DFT results

## CdHg4ZnS6 (Cm, No. 8), (010) face, 6.1 Å film
r²SCAN+SOC results
electron affinity: 4.39 eV

## CdZn4S4Te (C2)
GGA-PBEsol results
volume: 21.8 Å³/atom

## Nb3Mo2Co (P4/mmm, No. 123)
r²SCAN results
volume: 15.9 Å³/atom

## ScNbSi (I4/mmm, No. 139), (100) face, 3.8 Å film
GGA-PBEsol results
work function: 3.64 eV

## PBr5 (Pbcm), (010) surface, 8.8 Å film
MACE-MPA-0 (machine-learned potential) results
surface energy: 0.03 J/m2

## Y5Zn (P4/mmm, No. 123), (110) face, 5.0 Å film
r²SCAN results
remark: doubtful: it includes the strain energy of another functional's geometry
surface energy: 1.00 J/m2

## Ti2NbIn (Fm-3m, No. 225), (110) face, 11.6 Å film
GGA-PBEsol results
surface energy: 1.96 J/m2

## BeCu2Cl4 (I-42m, No. 121), neutral beryllium-on-copper antisite (Be_Cu), 35-atom cell
HSE results
theoretical widest gap near the Fermi level: 3.651 eV
theoretical gap between filled and empty levels: 0.000 eV